DFT results

Crystal  Space group  Theory  ρ [g/cc]
NaGaI3Cl  P21/c  PBEsol  3.92